crystal	space group	theory	remark	mixing enthalpy with respect to I-42d Zn2SeTe and I-42d Mg2SeTe [meV/atom]
Mg3ZnSe2Te2	C2, #5	LDA+U	doubtful: it includes the strain energy of another functional's geometry	9.854